{"formula": "adsorbed silver cluster of 2 atoms on single-layer MoSe2", "case": "unreacted on the surface", "xc": "HSE06+D3(BJ)//r2SCAN+rVV10", "remark": "the same calculation in r2SCAN+rVV10 missed its lab check", "heaped or upright minus flat-lying energy difference [eV]": 0.14}
{"formula": "5-atom Rh nanocluster on the (101) face of α-cristobalite SiO2 carrying 2.4 Me3SiO groups/nm² and 2.4 OH groups/nm²", "case": "unreacted on the surface", "xc": "PBEsol", "remark": "the same calculation in r2SCAN+rVV10 missed its lab check; may include a change of the surface itself; an atom lies within the surface; rests on an intact structure that is metastable against reacting with the surface; the flat form isn't level", "heaped or upright minus flat-lying energy difference [eV]": -0.92}
{"formula": "a 5-atom Re cluster on a free monolayer of MoS2, with one top S in 16 missing", "case": "unreacted with the surface", "xc": "r2SCAN+rVV10", "remark": "this method missed its lab check; rests on an intact structure that is metastable against reacting with the surface; the flat form isn't level", "heaped or upright minus flat-lying energy difference [eV]": -1.98}
{"formula": "adsorbed manganese cluster of 6 atoms on single-layer MoTe2", "case": "unreacted on the surface", "xc": "r2SCAN+rVV10", "remark": "this method missed its lab check; rests on an intact structure that is metastable against reacting with the surface; its magnetic state differs between methods", "heaped or upright minus flat-lying energy difference [eV]": -0.30}
{"formula": "a 4-atom Pt cluster on bare NiAl(110)", "case": "unreacted with the surface", "xc": "RPBE", "remark": "the same calculation in r2SCAN+rVV10 missed its lab check; a larger cell may hold a lower, longer shape", "heaped or upright minus flat-lying energy difference [eV]": 1.12}